First-principles data

At the r²SCAN+SOC level, SrCa<sub>3</sub>Ru<sub>4</sub>P<sub>4</sub> (space group I4mm) (remark: doubtful: it includes the strain energy of another functional's geometry) shows a ΔE<sub>mix</sub> vs. P4/nmm SrRuP and P4/nmm CaRuP of -2.669 meV atom⁻¹.